Calculated properties

Crystal	Space group	Case	Functional	Remark	Surface energy [J/m2]
CaScTaIr2	I-4m2, No. 119	(100) face, 8.7 Å film	r2SCAN+rVV10	-	1.80
SrTl3	Pm-3m, No. 221	(111) face, 8.4 Å film	DFT-PBEsol	-	0.49
half-Heusler LiZnAs	F-43m	(110) surface, 4.2 Å film	PET-OMAD-S (machine-learned potential)	-	0.52
Zr6VGa2	P-62m, No. 189	(10-10) face, 6.5 Å film	DFT-PBEsol	-	1.88
NiSbAs	Pmn21	(110) surface, 8.9 Å film	DFT-PBEsol	-	0.71
NbW3Mo	Fmm2, No. 42	(010) face, 9.0 Å film	r2SCAN+SOC	doubtful: it includes the strain energy of another functional's geometry	3.22
Mn2TiS4	C2/m	(010) surface, 6.6 Å film	SevenNet-l3i5 (machine-learned potential)	-	0.30
CaIrO3 (calcium iridate)	R-3, No. 148	(0001) face, 9.7 Å film	MACE-MPA-0 (machine-learned potential)	-	0.64
Li2RaSiS4	I-42m, No. 121	(100) face, 9.9 Å film	PET-MAD-S 1.6 (machine-learned potential)	-	0.50
SrScAgSSe2	Cmcm	(110) surface, 11.5 Å film	r2SCAN+D3(BJ)-ATM	-	0.77
clinopyroxene NaFeGe2O6	-	(001) face, 5.3 Å film	r2SCAN+rVV10	not the ground state	1.40
Sc2N	P63mc	(11-20) surface, 4.8 Å film	r2SCAN+D3(BJ)	doubtful: the cells may differ in a second way, such as a distortion that only some of them made, so their differences needn't come from the stated change	2.03
CaHg2	P6/mmm, No. 191	(11-20) face, 7.3 Å film	DFT-HSE06	doubtful: it includes the strain energy of another functional's geometry	0.72
MgTiAu4	P4/mmm, No. 123	(110) face, 9.6 Å film	HSE12	doubtful: it includes the strain energy of another functional's geometry	1.13
TaMoSi2C4	P3m1, No. 156	(11-20) face, 7.8 Å film	DFT-PBEsol	-	2.27
NaCaClBr2	Cmcm, No. 63	(100) face, 8.2 Å film	r2SCAN+D3(BJ)	doubtful: it includes the strain energy of another functional's geometry	0.49
AgH3NBr	P21/m, No. 11	(010) face, 8.9 Å film	r2SCAN+D3(BJ)-ATM	-	0.20
BaPt2Zn4	P42/mnm, No. 136	(100) face, 7.9 Å film	r2SCAN+D3(BJ)	-	1.39
GaTaO4 (gallium orthotantalate)	C2/m, No. 12	(001) face, 6.4 Å film	DFT-HSE06	-	0.42
Ir2In5	C2/c, No. 15	(001) face, 3.8 Å film	BEEF-vdW	doubtful: it includes the strain energy of another functional's geometry	0.75
La3Ga3Ge	Imm2, No. 44	(010) face, 8.8 Å film	DFT-HSE06	doubtful: it includes the strain energy of another functional's geometry	1.22
Ba2Se3	P-1	(010) surface, 19.6 Å film	DFT-PBEsol	-	0.48
Co3Ni	R-3m, No. 166	(11-20) face, 3.7 Å film	SevenNet-l3i5 (machine-learned potential)	-	2.50
VSn2	I4/mcm, No. 140	(100) face, 10.0 Å film	HSE12s	doubtful: it includes the strain energy of another functional's geometry	1.56
ScAu2Zn	Fm-3m, No. 225	(110) face, 9.2 Å film	optPBE-vdW	doubtful: it includes the strain energy of another functional's geometry	1.10
ScHfIrCu	F-43m, No. 216	(110) face, 6.8 Å film	SevenNet-0 (machine-learned potential)	-	1.20
TiNb	P4/nmm, No. 129	(110) face, 6.9 Å film	DFT-PBEsol	-	2.10
MgYHgTl	F-43m	(110) surface, 15.3 Å film	DFT-HSE06	doubtful: it includes the strain energy of another functional's geometry	0.78
LaIr2Ge2	P4/nmm, No. 129	(100) face, 4.3 Å film	MACE-MPA-0 (machine-learned potential)	-	1.15
Ni5As	C2/m	(110) surface, 12.2 Å film	DFT-r2SCAN	-	1.72
Mg3TiRh4	R-3m, No. 166	(11-20) face, 6.5 Å film	r2SCAN+D3(BJ)	doubtful: it includes the strain energy of another functional's geometry	2.23
Zr6C2N	P42/mnm	(101) surface, 9.5 Å film	DFT-PBEsol	-	2.51